Simulation summary

When the reaction HfCl4 → HfCl3* + Cl* at a full inhibitor layer of N,N-dimethylaniline (bound by PhNMe2 → C8H10N* + ½ H2; 2.0 per nm²) on bare W(110) (1.48 nm² cell) is calculated with optB88-vdW//r2SCAN+rVV10 (remark: not checked against measurements), the transition-state energy (relative to the separated reactants) is -0.79 eV, the activation barrier (from the adsorbed state) is 0.20 eV, the shift of the transition-state energy by the inhibitor (inhibited less uninhibited surface, each at its best site) is 1.66 eV and the reaction energy (from the separated reactants to the adsorbed products) is -0.82 eV.
When the reaction SiMe2(NMe2)2 → SiMe2(NMe2)* + NMe2* (SiMe2(NMe2)2 = bis(dimethylamino)dimethylsilane) on bare Cu(111) (0.88 nm² cell) is calculated with RPBE//r2SCAN+rVV10 (remark: r2SCAN+rVV10 missed its lab check on barriers; a lower path may exist; crowded by its periodic images), the activation barrier (from the adsorbed state) is 1.69 eV and the transition-state energy (relative to the separated reactants) is 2.91 eV.
We ran rev-vdW-DF2 on Ru(cyclo[CCHCHCHCHCH])(chd) adsorbed on Ru(0001) precovered with 3.8 CO per nm² (1.59 nm² cell, chd: 1,3-cyclohexadiene) and found that its net Bader charge on the adsorbate is -0.10 e, its work function change on adsorption is -0.92 eV and its highest harmonic wavenumber of the adsorbate is 3091 cm-1.
When the aqueous cleavage of the Hf-O bond of HfF3-OSi(OH)3 (a cluster model of a silicate of Hf) by OH⁻ (3 further explicit waters, etchant at 1 mol/L, hydrolysis) is calculated with LC-ωPBE-D3(BJ)/SMD//B3LYP-D4 (remark: this method missed its lab check; rough, as its top isn't a saddle; the metal has fewer neighbors than in many solids, so may react far more easily than its film; the metal may hold too few waters; ωB97M-V's barriers on metals are below measured ones; forms with a further bridge, which can be much lower, were left out), the Gibbs energy barrier at 25 °C (largest rise from the reactants or any minimum reached first) is 55.6 kJ/mol and the log10 of the Eyring rate per bond in s⁻¹ (25 °C, 1 mol/L of etchant) is 3.1.
When an O atom (bonded to 1 In, 1 Ga and 2 Zn at 1.86 to 2.19 Å) in amorphous In-Ga-Zn oxide (In:Ga:Zn = 2:1:2) (defect-free, quenched sample 3) is calculated with LAK on r2SCAN geometries (remark: such values missed their lab check; a learned potential made the glass), the quadrupole coupling C_Q of ¹⁷O is 2.58 MHz.
When the 180° domain wall on (10-10) in wurtzite AlN (the zigzag inversion boundary IDB*, at -2% biaxial strain across the polar axis) is calculated with HSE06 on r2SCAN+rVV10 geometries (remark: not checked against measurements; small changes of the gap are unreliable), the calculated band gap (of a single domain, on the supercell's k-mesh) is 6.0 eV, the calculated band gap (with the walls, on the supercell's k-mesh) is 5.9 eV, the valence band edge relative to a single domain's is 0.06 eV and the conduction band edge relative to a single domain's is -0.03 eV.
When Cl on O's site in amorphous InGaZnO4 of low density (5.53 g/cm³) (mean over sites, Fermi level at the conduction band minimum, against ½Cl2 and ½O2) is calculated with r2SCAN meta-GGA (remark: a learned potential made the glass; not checked against measurements), the formation energy (charge +1) is 1.23 eV.
When gaseous Ti(NMe2) (name: (dimethylamido)titanium) is calculated with binary-encounter-Bethe (BEB) theory on Hartree-Fock orbitals with an ωB97M-V threshold (remark: not checked against measurements; Hartree-Fock's electronic state may differ from DFT's; a ground state's spin is unsure), the peak total electron-impact ionization cross section is 12.7 Å² and the electron energy at the peak of the ionization cross section is 67 eV.
We ran transition-state theory on rev-vdW-DF2//r2SCAN+rVV10 (no better than guessing on published processes) on the initial uptake of bis(ethylbenzene)molybdenum with no inhibitor on bare Mo(110) versus AlN(0001), with NH2 on three in four of the top Al atoms and NH3 on the rest (precursor at 10 Pa) (remark: this method missed its lab check on sticking probabilities; first steps on ideal surfaces, not a film's selectivity; this approach missed its lab check on selectivity; uptake on AlN is rough; uptake on Mo(110) may be too high) and found that its log10 of the uptake rate on Mo(110) over that on AlN (150 °C) is 16.3, its log10 of the uptake rate on Mo(110) over that on AlN (250 °C) is 14.5 and its log10 of the uptake rate on Mo(110) over that on AlN (350 °C) is 13.3.
We ran r2SCAN+rVV10 on the reaction Si-H* + SiH(NMe2)3 → Si-SiH(NMe2)2* + HNMe2 (ligand exchange on a hydrogen-ended surface) on dimerized Si$_{0.5}$Ge$_{0.5}$(100)-2×1 with one H adsorbed at each end of every dimer (1.22 nm² cell) (remark: not checked against measurements; includes a rearrangement after desorption; one random arrangement of the alloy) and found that its overall barrier (largest rise from any state to a later one, desorption included) is 1.14 eV.
When V_S at the I$_2$ basal-plane stacking fault on (0001) in hexagonal cadmium sulfide (CdS) in P6$_3$mc, #186 (charge 0) is calculated with PBEsol on r2SCAN geometries (remark: not checked against measurements), the segregation energy (on the site nearest the fault plane, negative if bound) is 0.023 eV and the segregation energy (on the lowest site near the fault, negative if bound) is -0.003 eV.
We ran r2SCAN-D4//PBE0-D3(BJ) on the gas-phase reaction CBr2 → CBr + Br (remark: the program warned about an electronic state) and found that its bond dissociation enthalpy at 298 K is 268.7 kJ/mol.